Cs3Mn2Se4 (Cmcm, orthorhombic) was studied in r2SCAN+rVV10, where its density equals 4.27 g/cm³, its energy above competing phases equals 91 meV/atom and its cohesive energy equals 3.38 eV/atom. Pb8Tb18RuI18 (P-3m1, trigonal) was studied in r2SCAN+rVV10, where its density equals 7.30 g/cm³ and its states at Fermi level equals 0.22 per eV per atom. La2MgNiO6 (R-3) was studied in DFT (r2SCAN), where its density equals 6.66 g/cm³, its energy above competing phases equals -45 meV/atom and its cohesive energy equals 5.95 eV/atom. Ta8W6Mo2PtC8N7 (P-6m2) was studied in DFT-PBEsol, where its density equals 15.04 g/cm³, its energy above competing phases equals 40 meV/atom and its states at Fermi level equals 0.22 per eV per atom. NiGa16TiSn6O40 (P1) was studied in r2SCANh, where its density equals 5.76 g/cm³ and its energy above competing phases equals 102 meV/atom. Within DFT (r2SCAN), Nb5C4 (I4/m, tetragonal) is found to have a density of 7.66 g/cm³, an energy above competing phases of 27 meV/atom, a cohesive energy of 7.62 eV/atom and a states at Fermi level of 0.36 per eV per atom. Within r2SCAN+rVV10, Li2Ag8Pb5Mg5S20 (C2, monoclinic) is found to have a density of 4.65 g/cm³, an energy above competing phases of 125 meV/atom and a cohesive energy of 3.49 eV/atom. Within DFT (r2SCAN), LuAP (P6_3/mmc, hexagonal) is found to have a density of 7.31 g/cm³ and a cohesive energy of 6.79 eV/atom. When LuAlO3 (Pnma) is measured, the density is 8.4 g/cm³ (298 K, Ce-activated). Within r2SCAN+rVV10, Hf2N2Te (P-3m1) is found to have a density of 10.51 g/cm³, an energy above competing phases of -30 meV/atom, a cohesive energy of 6.78 eV/atom and a states at Fermi level of 0.09 per eV per atom. Within DFT-PBEsol, Ti29S30 (Cm, monoclinic) is found to have a density of 4.58 g/cm³, an energy above competing phases of 15 meV/atom and a states at Fermi level of 0.17 per eV per atom. ordered Sc0.8In0.2N (I4/m, tetragonal) was studied in DFT (r2SCAN), where its density equals 5.21 g/cm³, its energy above competing phases equals 59 meV/atom and its cohesive energy equals 5.94 eV/atom. PtGaGe (F-43m, cubic) was studied in DFT (r2SCAN), where its density equals 10.55 g/cm³, its energy above competing phases equals -1 meV/atom, its cohesive energy equals 4.62 eV/atom and its states at Fermi level equals 0.31 per eV per atom. Mg2Hf3N (R3m, rhombohedral) was studied in DFT (r2SCAN), where its density equals 8.68 g/cm³, its energy above competing phases equals 89 meV/atom, its cohesive energy equals 5.16 eV/atom and its states at Fermi level equals 0.74 per eV per atom. Within r2SCAN+rVV10, K3TaSe4 (Ama2, orthorhombic) is found to have a density of 3.73 g/cm³, an energy above competing phases of 48 meV/atom and a cohesive energy of 3.99 eV/atom. Within DFT (r2SCAN), Ir3Ga (Pm-3m, cubic) is found to have a density of 18.86 g/cm³, a cohesive energy of 6.10 eV/atom and a states at Fermi level of 1.16 per eV per atom. Within hybrid DFT (HSE06), Ga23Ge2As11P12 (P3m1, trigonal) (non-spin-polarized) is found to have a density of 4.69 g/cm³. Within DFT (r2SCAN), Hf2Zr6B5AsN4 (P6_3/mmc, hexagonal) is found to have a density of 8.09 g/cm³, an energy above competing phases of 122 meV/atom, a cohesive energy of 6.91 eV/atom and a states at Fermi level of 0.19 per eV per atom. Y4HfNb2O12 (C2/m) was studied in DFT (r2SCAN), where its density equals 6.16 g/cm³, its energy above competing phases equals 20 meV/atom and its cohesive energy equals 7.24 eV/atom. Within DFT (r2SCAN), Pu2C3-type lanthanum sesquicarbide is found to have a density of 6.05 g/cm³, an energy above competing phases of 14 meV/atom, a cohesive energy of 6.44 eV/atom and a states at Fermi level of 0.46 per eV per atom. Experiment gives La2C3 (I-43d) a density of 6.08 g/cm³. BiZnF7 (Imma) was studied in r2SCAN+rVV10, where its density equals 4.84 g/cm³, its energy above competing phases equals 25 meV/atom and its cohesive energy equals 3.36 eV/atom. Within DFT (r2SCAN), Ca3Cd(O2)4 (P2, monoclinic) is found to have a density of 3.97 g/cm³, an energy above competing phases of 83 meV/atom and a cohesive energy of 4.26 eV/atom. Within DFT (r2SCAN), Ac2Sn2O7 (Fd-3m, cubic) is found to have a density of 8.18 g/cm³, an energy above competing phases of -105 meV/atom and a cohesive energy of 5.80 eV/atom. Ta3Ni4Pt2 (I4/mmm, tetragonal) was studied in DFT (r2SCAN), where its density equals 15.27 g/cm³, its cohesive energy equals 6.44 eV/atom and its states at Fermi level equals 0.38 per eV per atom. Within r2SCAN+rVV10, RbTa16Si4Te16 (P4/m, tetragonal) is found to have a density of 8.22 g/cm³, an energy above competing phases of -1 meV/atom, a cohesive energy of 5.83 eV/atom and a states at Fermi level of 0.11 per eV per atom. Within r2SCAN+rVV10, CuSn2As3 (Cmc21) is found to have a density of 5.73 g/cm³, an energy above competing phases of 87 meV/atom, a cohesive energy of 3.38 eV/atom and a states at Fermi level of 0.22 per eV per atom. Within DFT (r2SCAN), Hf4Zr9N14 (P-3m1) is found to have a density of 8.82 g/cm³, an energy above competing phases of 61 meV/atom, a cohesive energy of 7.20 eV/atom and a states at Fermi level of 0.21 per eV per atom. Ta48Ge15S (P1, triclinic) was studied in DFT (r2SCAN), where its density equals 14.82 g/cm³, its energy above competing phases equals 6 meV/atom, its cohesive energy equals 7.26 eV/atom and its states at Fermi level equals 0.48 per eV per atom. GdDy3Ni4 (Pm) was studied in DFT (r2SCAN), where its density equals 9.25 g/cm³, its energy above competing phases equals 3 meV/atom and its states at Fermi level equals 0.68 per eV per atom. Within DFT (r2SCAN), Ba4RuZn (F-43m, cubic) (non-spin-polarized) is found to have a density of 5.45 g/cm³, a cohesive energy of 2.51 eV/atom and a states at Fermi level of 0.98 per eV per atom. Within DFT (r2SCAN), MnAl (C2/m) is found to have a density of 4.86 g/cm³, an energy above competing phases of 24 meV/atom, a cohesive energy of 3.71 eV/atom and a states at Fermi level of 0.39 per eV per atom. Experiment gives MnAl (τ (L1_0), P4/mmm) a density of 5.2 g/cm³. Within DFT (r2SCAN), Ba18Y11IrMo6O54 (P-1, triclinic) is found to have a density of 6.16 g/cm³, an energy above competing phases of 24 meV/atom and a cohesive energy of 6.16 eV/atom. anticotunnite magnesium silicide was studied in DFT (r2SCAN), where its density equals 2.17 g/cm³, its energy above competing phases equals 89 meV/atom, its cohesive energy equals 2.81 eV/atom and its states at Fermi level equals 0.12 per eV per atom. In the lab, Mg2Si (cubic, Fm-3m) shows a density of 1.94 g/cm³ (298 K).